Within r2SCAN+rVV10, F-43m ZnSe(110) grown on R-3m CdCN₂(11-20) is found to have an interface separation energy of 0.847 J m-2, a minimum atom–atom distance between film and substrate of 2.03 Å and a potential step due to the interface dipole of 1.14 eV.